## Si3Ge5 in Pmm2, #25, (100)-plane biaxial strain: -1.5%
PET-OMat-S (machine-learned potential) results
remark: without LO-TO splitting
top zone-centre optical mode: 467 cm-1